| crystal | space group | case | method | remark | result |
|---|---|---|---|---|---|
| titanium nitride (Ti2N) | P4_2/mnm | Al substituting for Ti (Al_Ti) | RPBE on r²SCAN geometries | not checked against measurements | solution energy (against bulk Al and bulk Ti) 1.83 eV |
| organosilicate glass (SiCOH) with CH3/Si = 1 (Si22C22O33H66 model) | - | one N2 molecule, at the minimum-energy site of one simulation cell, centre 2.39 Å from the closest atom of the guest-free glass, closest contact N···H = 2.76 Å | r²SCAN on r²SCAN+rVV10 geometries | not checked against measurements; the glass is a bond-switching model | solution energy (from the free gas, negative if bound) -0.01 eV |
| amorphous AlN network | - | one Kr atom, at the minimum-energy site of one simulation cell, centre 2.15 Å from the closest atom of the guest-free glass, closest contact Kr···N = 2.49 Å | rev-vdW-DF2 on r²SCAN+rVV10 geometries | not checked against measurements; a learned potential made the glass | solution energy (from the free gas, negative if bound) 4.65 eV |
| Al3Sc | Pm-3m | Cu on Al's site, rich limits set by the pure elements or spontaneous vacancies, ignoring other compounds | RPBE on r²SCAN geometries | not checked against measurements | solution energy (Al-rich, Cu from bulk Cu) -0.01 eV; solution energy (Sc-rich, Cu from bulk Cu) -0.59 eV |
| intermetallic CuAl2 | I4/mcm | W substituting for Al (W_Al), chemical potentials bounded by the elemental phases or spontaneous vacancy formation, competing compounds not considered | optB86b-vdW on r²SCAN geometries | not checked against measurements | solution energy (Cu-rich, W from bulk W) 1.14 eV; solution energy (Al-rich, W from bulk W) 1.38 eV |
| amorphous SiO2 (densified) | - | one Xe atom, at the minimum-energy site of one simulation cell, centre 2.69 Å from the closest atom of the guest-free glass, closest contact Xe···O = 3.01 Å | r²SCAN on r²SCAN+rVV10 geometries | not checked against measurements; the glass is a bond-switching model | solution energy (from the free gas, negative if bound) 1.14 eV |
| Al | Fm-3m | B interstitial (B_i), energetically favored site, boron surrounded by 6 Al, supplied by B2H6 decomposition giving off H2 | RPBE on rescaled r²SCAN geometries | the same calculation in r2SCAN missed its lab check on heats of solution | solution energy (without zero-point energy) 1.61 eV; solution energy (with zero-point energy from r2SCAN) 1.29 eV |
| intermetallic NiAl | Pm-3m | V_Al–N complex, N neighbors: 2 Ni + 3 Al, one Ni relocated (Ni site → Al site), incl. vacancy formation energy, μ(N) from NH3 (reactant) and H2 (product), μ(Al) from elemental Al | PBEsol on rescaled r²SCAN geometries | not checked against measurements | solution energy (without zero-point energy) 3.64 eV; solution energy (with zero-point energy from r2SCAN) 3.23 eV |
| hydrogenated amorphous silicon carbide (SiC:H) with 42% H (modelled as Si40C44H60) | - | one triplet O2 molecule, at one cell's lowest site, centred 2.24 Å from the nearest atom of the undisturbed glass, closest contact O to H 2.42 Å | PBE0-D3(BJ) on r²SCAN+rVV10 geometries | not checked against measurements; the glass is a bond-switching model; the search can miss sites where the gas takes an electron or reacts | solution energy (from the free gas, negative if bound) -0.01 eV |
| Ni interstitial in a-Si3N4 | - | charge state +1, EF at midgap, averaged over the lowest-energy site of each cell | DD-PBE0 on r²SCAN geometries | not checked against measurements; a learned potential made the glass; the guest binds to a flaw of the glass in some cells | solution energy (against a free Ni atom) -2.83 eV |
| tantalum nitride (Ta2N) | P-31m | V_Ta–H complex, 3 Ta and 1 N around the H atom, energy to form the vacancy counted, H2 gas as the H source, removed Ta placed in a pure Ta reservoir | r²SCAN | not checked against measurements | solution energy (without zero-point energy) 2.02 eV; solution energy (with zero-point energy) 2.10 eV |
| zirconium nitride (ZrN) | Fm-3m | Sn substituting for N (Sn_N) | r²SCAN | not checked against measurements | solution energy (against bulk Sn and N2) 10.19 eV |
| SiOCN (amorphous, 11 at% H, model formula Si40O40N18C10H14) | - | one Xe atom, at the minimum-energy site of one simulation cell, centre 2.95 Å from the closest atom of the guest-free glass, closest contact Xe···H = 2.97 Å | r²SCAN on r²SCAN+rVV10 geometries | not checked against measurements; the glass is a bond-switching model | solution energy (from the free gas, negative if bound) -0.10 eV |
| hydrogenated amorphous silicon (a-Si:H) containing 10% hydrogen (H12Si108 supercell) | - | one triplet O2 molecule, at the minimum-energy site of one simulation cell, centre 2.51 Å from the closest atom of the guest-free glass, closest contact O···H = 2.53 Å | r²SCAN on r²SCAN+rVV10 geometries | not checked against measurements; a learned potential made the glass; the search can miss sites where the gas takes an electron or reacts; for the intact gas, which may also react with the glass; another electronic state may be lower | solution energy (from the free gas, negative if bound) -0.03 eV |
| Ru interstitial in a-GeSe2 | - | charge state +2, EF at midgap, averaged over the lowest-energy site of each cell | r²SCAN+rVV10 on r²SCAN geometries | not checked against measurements; a learned potential made the glass; the guest binds to a flaw of the glass in some cells | solution energy (against bulk Ru) 0.90 eV; solution energy (against a free Ru atom) -5.77 eV |
| nickel silicide (NiSi) | Pnma | V_Ni–S complex, S coordinated by 4 Si and 1 Ni, vacancy formation energy included, S from H2S releasing H2, removed Ni referenced to elemental Ni | r²SCAN | not checked against measurements | solution energy (without zero-point energy) 3.79 eV; solution energy (with zero-point energy) 3.71 eV |